Relaxed structures from a DFT study of SiH3Cl adsorbed on Si-terminated NbSi2(10-12) precovered with 16.9 Nb per nm²

They can include metastable forms and reference structures, such as a clean host or a free molecule. Learned potentials proposed many of the starting structures, and made any amorphous part.

A slab (ClH3Nb53Si61), relaxed in rev-vdW-DF2 with the first 45 atoms held:
118
Lattice="14.3393 0 0 -4.658 10.7008 0 0 0 30" pbc="T T F"
Si 10.837 1.617 6
Si 6.56 2.243 6.037
Si -0.275 5.184 6
Si 9.787 5.81 6.037
Si 2.952 8.751 6
Si -1.325 9.377 6.037
Si 13.782 0.504 6.487
Si 2.67 4.071 6.487
Si 5.897 7.638 6.487
Nb 8.364 0.541 6.881
Si 4.105 1.081 6.863
Nb 11.592 4.108 6.881
Si 7.332 4.648 6.863
Nb 0.479 7.674 6.881
Si 10.559 8.215 6.863
Nb 0.284 2.986 7.313
Nb 3.511 6.553 7.313
Nb 6.738 10.12 7.313
Nb 1.702 0.082 7.744
Nb 4.929 3.648 7.744
Nb 8.156 7.215 7.744
Si 9.119 3.031 7.763
Si -1.993 6.598 7.763
Si 1.234 10.165 7.763
Si 12.238 1.901 8.138
Si 1.126 5.468 8.138
Si 4.353 9.035 8.138
Si 6.803 2.023 8.588
Si 2.526 2.649 8.626
Si 10.03 5.59 8.588
Si 5.753 6.216 8.626
Si -1.082 9.157 8.588
Si 8.981 9.783 8.626
Si 9.748 0.911 9.076
Si -1.364 4.478 9.076
Si 1.863 8.045 9.076
Nb 4.331 0.947 9.47
Si 0.071 1.487 9.451
Nb 7.558 4.514 9.47
Si 3.298 5.054 9.451
Nb 10.785 8.081 9.47
Si 6.525 8.621 9.451
Nb 10.589 3.393 9.901
Nb -0.523 6.96 9.901
Nb 2.704 10.526 9.901
Si -2.815 10.547 10.347
Nb 12.009 0.47 10.351
Si 5.079 3.434 10.356
Nb 0.897 4.039 10.366
Si 8.303 6.998 10.359
Nb 4.123 7.603 10.363
Si 8.2 2.311 10.688
Si 11.415 5.881 10.705
Si 0.301 9.434 10.695
Si 2.783 2.422 11.208
Si 12.848 3.015 11.175
Si 6.005 5.977 11.221
Si 1.738 6.568 11.193
Si 9.223 9.528 11.2
Si 4.971 10.135 11.191
Si 5.715 1.264 11.626
Si 8.962 4.829 11.631
Si -2.194 8.38 11.69
Si 10.323 1.943 12.028
Si -0.785 5.505 12.018
Si 2.434 9.069 12.025
Nb 0.304 1.342 12.09
Nb 3.537 4.907 12.134
Nb 6.766 8.468 12.144
Nb 3.344 0.177 12.437
Nb 6.611 3.73 12.445
Nb 9.787 7.294 12.495
Nb 8.003 0.851 12.787
Nb 11.241 4.417 12.809
Nb 0.089 7.983 12.808
Si 12.124 0.328 12.938
Si 1.005 3.852 12.998
Si 4.242 7.436 12.964
Si -4.064 9.841 13.438
Si 3.775 2.704 13.545
Si 7.092 6.294 13.546
Si 12.938 2.84 13.743
Si 1.778 6.403 13.753
Si 5.002 9.987 13.791
Nb 5.726 1.211 14.284
Nb 8.955 4.757 14.294
Nb -2.211 8.373 14.425
Nb -0.665 5.49 14.545
Nb 10.46 1.84 14.557
Nb 2.536 9.018 14.556
Si 7.772 2.621 14.704
Si 10.998 6.147 14.749
Si -0.127 9.78 14.673
Nb 2.246 0.77 14.847
Nb 5.5 4.32 14.879
Nb 13.56 0.74 15.029
Nb 8.848 7.93 14.985
Nb 2.383 4.31 15.118
Nb 5.684 7.878 15.058
Nb 3.647 6.477 15.463
Nb 6.919 10.03 15.455
Nb 0.31 2.943 15.665
Nb 0.505 7.61 15.948
Nb 8.352 0.448 15.967
Nb 11.803 3.913 16.025
Nb 4.017 2.016 16.298
Nb 7.214 5.657 16.277
Nb 9.229 3.226 16.824
Nb -1.976 6.747 16.843
Nb 1.245 10.322 16.81
Nb 6.446 2.472 16.945
Nb -1.409 9.58 16.92
Nb 9.624 5.963 16.997
H -1.029 3.281 17.07
Si 11.078 4.374 18.479
Cl -2.471 8.354 18.78
H 10.243 5.69 18.878
H 11.715 4.174 19.822

A slab (ClH3Nb53Si61), relaxed in rev-vdW-DF2 with the first 45 atoms held:
118
Lattice="14.3393 0 0 -4.658 10.7008 0 0 0 30" pbc="T T F"
Si 10.837 1.617 6
Si 6.56 2.243 6.037
Si -0.275 5.184 6
Si 9.787 5.81 6.037
Si 2.952 8.751 6
Si -1.325 9.377 6.037
Si 13.782 0.504 6.487
Si 2.67 4.071 6.487
Si 5.897 7.638 6.487
Nb 8.364 0.541 6.881
Si 4.105 1.081 6.863
Nb 11.592 4.108 6.881
Si 7.332 4.648 6.863
Nb 0.479 7.674 6.881
Si 10.559 8.215 6.863
Nb 0.284 2.986 7.313
Nb 3.511 6.553 7.313
Nb 6.738 10.12 7.313
Nb 1.702 0.082 7.744
Nb 4.929 3.648 7.744
Nb 8.156 7.215 7.744
Si 9.119 3.031 7.763
Si -1.993 6.598 7.763
Si 1.234 10.165 7.763
Si 12.238 1.901 8.138
Si 1.126 5.468 8.138
Si 4.353 9.035 8.138
Si 6.803 2.023 8.588
Si 2.526 2.649 8.626
Si 10.03 5.59 8.588
Si 5.753 6.216 8.626
Si -1.082 9.157 8.588
Si 8.981 9.783 8.626
Si 9.748 0.911 9.076
Si -1.364 4.478 9.076
Si 1.863 8.045 9.076
Nb 4.331 0.947 9.47
Si 0.071 1.487 9.451
Nb 7.558 4.514 9.47
Si 3.298 5.054 9.451
Nb 10.785 8.081 9.47
Si 6.525 8.621 9.451
Nb 10.589 3.393 9.901
Nb -0.523 6.96 9.901
Nb 2.704 10.526 9.901
Nb 12.001 0.471 10.323
Nb 0.901 4.027 10.322
Si 8.315 6.99 10.345
Si 5.085 3.421 10.373
Nb 4.127 7.599 10.356
Si -2.775 10.562 10.377
Si 8.204 2.299 10.719
Si 11.398 5.868 10.741
Si 0.283 9.46 10.731
Si 2.776 2.414 11.226
Si 12.834 3.012 11.171
Si 6.016 5.976 11.227
Si 1.756 6.546 11.157
Si 9.229 9.551 11.197
Si 4.973 10.156 11.174
Si 5.7 1.254 11.677
Si 8.989 4.827 11.669
Si -2.223 8.411 11.708
Nb 0.296 1.355 12.018
Si 10.353 1.897 12.013
Si -0.788 5.425 11.965
Si 2.445 9.034 12.019
Nb 3.579 4.938 12.131
Nb 6.785 8.485 12.089
Nb 6.635 3.732 12.457
Nb 9.755 7.318 12.487
Nb 3.27 0.207 12.625
Nb 0.071 7.881 12.727
Nb 8.008 0.788 12.813
Si 12.153 0.268 12.927
Si 1.047 3.809 12.904
Nb 11.284 4.33 12.853
Si 4.356 7.444 12.96
Si 7.101 6.36 13.533
Si -4.138 9.878 13.488
Si 3.722 2.76 13.568
Si 1.803 6.424 13.717
Si 5.251 10.083 13.832
Si -1.181 2.798 13.959
Nb 5.711 1.306 14.368
Nb 8.98 4.859 14.369
Nb -2.134 8.508 14.432
Si 0.18 9.69 14.412
Nb -0.634 5.439 14.509
Nb 1.46 1.608 14.648
Nb 10.552 1.87 14.55
Si 7.872 2.641 14.627
Si 11.063 6.286 14.628
Nb 2.671 8.988 14.553
Nb 5.458 4.326 14.838
Nb 8.632 8.148 14.932
Nb 2.162 4.328 15.148
Nb 5.712 8.023 15.134
Nb 13.328 0.548 15.191
Nb 3.704 6.452 15.348
Nb 8.419 0.451 15.936
Nb 11.62 4.006 15.899
Nb 0.476 7.606 15.874
Nb -1.446 10.54 16.121
Nb 6.698 10.211 16.2
Nb 3.908 2.353 16.271
Nb 0.06 3.316 16.34
Nb 7.173 5.786 16.331
Nb -1.778 6.44 16.735
Nb 1.122 10.46 16.743
Nb 6.543 2.541 16.917
Nb 9.169 3.195 16.879
Nb 9.725 6.124 16.913
H 6.846 5.821 18.211
Si 8.114 4.773 18.57
H 9.247 3.514 18.77
H 9.181 6.006 18.837
Cl 7.386 4.527 20.517

A slab (ClH3Nb53Si61), relaxed in rev-vdW-DF2 with the first 45 atoms held:
118
Lattice="14.3393 0 0 -4.658 10.7008 0 0 0 30" pbc="T T F"
Si 10.837 1.617 6
Si 6.56 2.243 6.037
Si -0.275 5.184 6
Si 9.787 5.81 6.037
Si 2.952 8.751 6
Si -1.325 9.377 6.037
Si 13.782 0.504 6.487
Si 2.67 4.071 6.487
Si 5.897 7.638 6.487
Nb 8.364 0.541 6.881
Si 4.105 1.081 6.863
Nb 11.592 4.108 6.881
Si 7.332 4.648 6.863
Nb 0.479 7.674 6.881
Si 10.559 8.215 6.863
Nb 0.284 2.986 7.313
Nb 3.511 6.553 7.313
Nb 6.738 10.12 7.313
Nb 1.702 0.082 7.744
Nb 4.929 3.648 7.744
Nb 8.156 7.215 7.744
Si 9.119 3.031 7.763
Si -1.993 6.598 7.763
Si 1.234 10.165 7.763
Si 12.238 1.901 8.138
Si 1.126 5.468 8.138
Si 4.353 9.035 8.138
Si 6.803 2.023 8.588
Si 2.526 2.649 8.626
Si 10.03 5.59 8.588
Si 5.753 6.216 8.626
Si -1.082 9.157 8.588
Si 8.981 9.783 8.626
Si 9.748 0.911 9.076
Si -1.364 4.478 9.076
Si 1.863 8.045 9.076
Nb 4.331 0.947 9.47
Si 0.071 1.487 9.451
Nb 7.558 4.514 9.47
Si 3.298 5.054 9.451
Nb 10.785 8.081 9.47
Si 6.525 8.621 9.451
Nb 10.589 3.393 9.901
Nb -0.523 6.96 9.901
Nb 2.704 10.526 9.901
Nb 0.898 4.033 10.345
Nb 12.007 0.458 10.354
Si 5.096 3.433 10.391
Si 8.299 7.001 10.368
Nb 4.129 7.603 10.35
Si -2.815 10.549 10.381
Si 8.19 2.307 10.699
Si 11.414 5.882 10.681
Si 0.304 9.441 10.691
Si 2.77 2.421 11.221
Si 12.885 2.967 11.153
Si 5.995 5.963 11.225
Si 1.748 6.583 11.168
Si 9.233 9.523 11.239
Si 4.955 10.131 11.207
Si 5.71 1.294 11.642
Si 8.974 4.825 11.588
Si -2.191 8.378 11.671
Si -0.782 5.501 11.947
Si 10.31 1.933 12.031
Si 2.452 9.021 11.972
Nb 3.521 4.873 12.136
Nb 0.328 1.315 12.2
Nb 6.76 8.462 12.156
Nb 3.395 0.167 12.449
Nb 6.645 3.754 12.5
Nb 9.803 7.235 12.514
Nb 7.968 0.885 12.828
Nb 11.273 4.399 12.758
Nb 0.095 7.955 12.773
Si 12.148 0.303 12.932
Si 1.07 3.997 12.973
Si 4.228 7.314 13.008
Si 7.088 6.22 13.501
Si 12.931 2.809 13.704
Si 9.879 9.647 13.665
Si 4.941 9.902 13.746
Si 3.243 2.673 13.752
Si 1.915 6.545 13.777
Nb 9.085 4.582 14.195
Nb 5.481 1.293 14.337
Nb -2.254 8.317 14.345
Nb -0.712 5.477 14.419
Nb 2.525 9.091 14.491
Nb 10.423 1.788 14.57
Si 7.596 2.644 14.749
Si -0.132 9.696 14.664
Nb 2.054 0.418 14.804
Nb 4.998 4.426 14.77
Si 11.015 6.091 14.757
Nb 8.784 7.57 15.085
Nb 5.61 7.72 15.085
Nb 13.431 0.819 15.174
Nb 6.951 9.86 15.207
Nb 0.594 2.907 15.326
Nb 2.314 4.723 15.406
Nb 8.286 0.421 15.926
Nb 11.916 3.888 16.003
Nb 7.194 5.195 16.001
Nb 0.452 7.517 16.008
Nb 3.191 7.066 16.102
Nb 3.814 2.019 16.343
H 13.31 2.308 16.513
Nb 9.129 2.987 16.791
Nb 1.204 10.2 16.849
Nb 6.271 2.413 16.927
Si 0.017 5.023 16.932
Nb -2.023 6.721 16.884
Nb -1.42 9.657 16.927
Nb 9.577 5.594 16.959
H 1.889 8.137 17.316
H 11.42 4.984 17.605
Cl -2.563 8.376 18.727

A slab (ClH3Nb53Si61), relaxed in rev-vdW-DF2 with the first 45 atoms held:
118
Lattice="14.3393 0 0 -4.658 10.7008 0 0 0 30" pbc="T T F"
Si 10.837 1.617 6
Si 6.56 2.243 6.037
Si -0.275 5.184 6
Si 9.787 5.81 6.037
Si 2.952 8.751 6
Si -1.325 9.377 6.037
Si 13.782 0.504 6.487
Si 2.67 4.071 6.487
Si 5.897 7.638 6.487
Nb 8.364 0.541 6.881
Si 4.105 1.081 6.863
Nb 11.592 4.108 6.881
Si 7.332 4.648 6.863
Nb 0.479 7.674 6.881
Si 10.559 8.215 6.863
Nb 0.284 2.986 7.313
Nb 3.511 6.553 7.313
Nb 6.738 10.12 7.313
Nb 1.702 0.082 7.744
Nb 4.929 3.648 7.744
Nb 8.156 7.215 7.744
Si 9.119 3.031 7.763
Si -1.993 6.598 7.763
Si 1.234 10.165 7.763
Si 12.238 1.901 8.138
Si 1.126 5.468 8.138
Si 4.353 9.035 8.138
Si 6.803 2.023 8.588
Si 2.526 2.649 8.626
Si 10.03 5.59 8.588
Si 5.753 6.216 8.626
Si -1.082 9.157 8.588
Si 8.981 9.783 8.626
Si 9.748 0.911 9.076
Si -1.364 4.478 9.076
Si 1.863 8.045 9.076
Nb 4.331 0.947 9.47
Si 0.071 1.487 9.451
Nb 7.558 4.514 9.47
Si 3.298 5.054 9.451
Nb 10.785 8.081 9.47
Si 6.525 8.621 9.451
Nb 10.589 3.393 9.901
Nb -0.523 6.96 9.901
Nb 2.704 10.526 9.901
Nb 11.998 0.471 10.335
Nb 0.895 4.023 10.306
Si 5.098 3.423 10.406
Si 8.319 7 10.355
Nb 4.131 7.604 10.364
Si -2.804 10.563 10.37
Si 8.192 2.3 10.736
Si 11.402 5.873 10.707
Si 0.294 9.467 10.706
Si 1.774 6.542 11.129
Si 2.769 2.398 11.206
Si 12.826 2.995 11.159
Si 4.963 10.167 11.206
Si 6.004 5.962 11.259
Si 9.22 9.544 11.25
Si 8.999 4.832 11.614
Si 5.712 1.242 11.68
Si -2.212 8.396 11.669
Si -0.791 5.443 11.932
Nb 0.26 1.348 12.023
Si 2.455 9.057 12.034
Si 10.352 1.92 12.051
Nb 6.767 8.483 12.103
Nb 3.551 4.896 12.156
Nb 6.67 3.768 12.524
Nb 9.817 7.294 12.493
Nb 3.235 0.173 12.622
Nb 0.073 7.894 12.683
Nb 11.307 4.373 12.831
Si 12.103 0.28 12.943
Nb 8.017 0.834 12.872
Si 1.036 3.877 12.855
Si 4.312 7.441 12.978
Si 7.264 6.365 13.462
Si 3.476 2.593 13.611
Si 1.756 6.393 13.641
Si -3.983 9.95 13.58
Si 13.012 2.811 14.011
Si 5.215 9.994 13.957
Nb 9.079 4.72 14.234
Nb 5.587 1.259 14.333
Nb -2.097 8.33 14.325
Nb -0.68 5.444 14.456
Si 0.111 9.611 14.474
Nb 10.47 1.831 14.613
Nb 2.618 8.993 14.564
Nb 1.16 1.874 14.669
Si 7.658 2.7 14.742
Nb 5.048 4.143 14.847
Si 10.962 6.266 14.789
Nb 8.766 8.097 15.001
Nb 5.8 7.792 15.134
Nb 13.299 0.536 15.17
Nb 2.069 4.371 15.184
Nb 3.5 6.518 15.399
Nb 2.908 0.019 15.773
Nb 8.309 0.481 15.947
Nb 0.512 7.471 15.892
Nb 11.557 3.99 15.966
Nb 7.181 5.263 16.027
H 5.282 5.937 16.049
Nb 6.755 9.938 16.26
Nb 3.672 2.267 16.418
H 8.758 9.687 16.383
Nb -0.109 3.694 16.491
Nb 0.929 10.55 16.735
Nb -1.776 6.357 16.835
Nb 9.04 3.126 16.856
Nb 6.358 2.405 16.983
Nb 9.579 5.989 17.003
Si 7.507 7.55 17.25
H 7.044 8.899 18.011
Cl 11.124 6.954 18.797

A slab (ClH3Nb53Si61), relaxed in rev-vdW-DF2 with the first 45 atoms held:
118
Lattice="14.3393 0 0 -4.658 10.7008 0 0 0 30" pbc="T T F"
Si 10.837 1.617 6
Si 6.56 2.243 6.037
Si -0.275 5.184 6
Si 9.787 5.81 6.037
Si 2.952 8.751 6
Si -1.325 9.377 6.037
Si 13.782 0.504 6.487
Si 2.67 4.071 6.487
Si 5.897 7.638 6.487
Nb 8.364 0.541 6.881
Si 4.105 1.081 6.863
Nb 11.592 4.108 6.881
Si 7.332 4.648 6.863
Nb 0.479 7.674 6.881
Si 10.559 8.215 6.863
Nb 0.284 2.986 7.313
Nb 3.511 6.553 7.313
Nb 6.738 10.12 7.313
Nb 1.702 0.082 7.744
Nb 4.929 3.648 7.744
Nb 8.156 7.215 7.744
Si 9.119 3.031 7.763
Si -1.993 6.598 7.763
Si 1.234 10.165 7.763
Si 12.238 1.901 8.138
Si 1.126 5.468 8.138
Si 4.353 9.035 8.138
Si 6.803 2.023 8.588
Si 2.526 2.649 8.626
Si 10.03 5.59 8.588
Si 5.753 6.216 8.626
Si -1.082 9.157 8.588
Si 8.981 9.783 8.626
Si 9.748 0.911 9.076
Si -1.364 4.478 9.076
Si 1.863 8.045 9.076
Nb 4.331 0.947 9.47
Si 0.071 1.487 9.451
Nb 7.558 4.514 9.47
Si 3.298 5.054 9.451
Nb 10.785 8.081 9.47
Si 6.525 8.621 9.451
Nb 10.589 3.393 9.901
Nb -0.523 6.96 9.901
Nb 2.704 10.526 9.901
Si -2.818 10.552 10.345
Nb 12.012 0.468 10.355
Si 5.082 3.432 10.356
Nb 0.896 4.04 10.358
Si 8.303 6.997 10.36
Nb 4.124 7.601 10.365
Si 8.202 2.312 10.685
Si 11.411 5.878 10.704
Si 0.308 9.438 10.69
Si 2.777 2.422 11.207
Si 12.854 3.012 11.183
Si 6.006 5.977 11.228
Si 1.741 6.573 11.183
Si 9.229 9.528 11.213
Si 4.969 10.133 11.186
Si 5.708 1.262 11.642
Si 8.955 4.827 11.645
Si -2.189 8.385 11.661
Si 10.329 1.933 12.018
Si -0.794 5.505 12.029
Si 2.435 9.069 12.031
Nb 0.306 1.344 12.116
Nb 3.529 4.902 12.118
Nb 6.772 8.475 12.142
Nb 3.35 0.179 12.422
Nb 6.617 3.72 12.44
Nb 9.786 7.289 12.502
Nb 7.997 0.856 12.772
Nb 11.233 4.4 12.804
Nb 0.104 7.974 12.781
Si 12.157 0.308 12.947
Si 1.004 3.884 12.97
Si 4.229 7.433 12.969
Si 3.786 2.706 13.534
Si -4.083 9.832 13.478
Si 7.108 6.312 13.551
Si 12.938 2.845 13.77
Si 1.799 6.434 13.781
Si 4.994 9.983 13.766
Nb 5.713 1.246 14.331
Nb 8.95 4.742 14.328
Nb -2.182 8.358 14.341
Nb 10.482 1.847 14.554
Nb -0.653 5.465 14.566
Nb 2.533 9.018 14.576
Si -0.121 9.779 14.622
Si 7.798 2.583 14.703
Si 10.994 6.176 14.702
Nb 5.461 4.417 14.812
Nb 2.298 0.766 14.864
Nb 13.592 0.749 15.068
Nb 2.403 4.325 15.089
Nb 5.634 7.876 15.056
Nb 8.89 7.865 15.052
Nb 6.94 10.016 15.396
Nb 0.415 2.934 15.576
Nb 3.622 6.5 15.584
Nb 11.643 3.973 15.94
Nb 8.439 0.385 15.973
Nb 0.512 7.647 15.961
Nb 4.022 2.163 16.294
Nb 7.168 5.744 16.264
Nb -1.913 6.716 16.743
Nb 9.22 3.137 16.825
Nb -1.627 9.484 16.75
Nb 1.11 10.393 16.845
Nb 6.54 2.664 16.957
Nb 9.741 5.895 16.981
H 8.907 0.054 17.845
Si 7.571 0.818 18.457
Cl 7.8 4.765 18.542
H 1.962 10.183 18.598
H 8.075 0.738 19.87
